DFT results

r²SCAN shifted to the HSE06 gap gives monoclinic LiCs2F3 [C2/m, monoclinic] an onset of direct absorption at 1 per μm of 8.20 eV, a computed onset above band gap of 0.18 eV, an onset of direct absorption at 10 per μm of 8.83 eV, a direct absorption at 589 nm of 0.00 per μm and an efficiency of an ideal solar cell 0.5 μm thick by direct absorption of 0.0 %.
r²SCAN+rVV10 shifted to the HSE06 gap predicts that triclinic AgP2F12 [P-1, triclinic] has an onset of direct absorption at 1 per μm of 3.03 eV, a computed onset above band gap of 0.11 eV, an onset of direct absorption at 10 per μm of 3.68 eV, a direct absorption at 589 nm of 0.00 per μm and an efficiency of an ideal solar cell 0.5 μm thick by direct absorption of 1.9 %.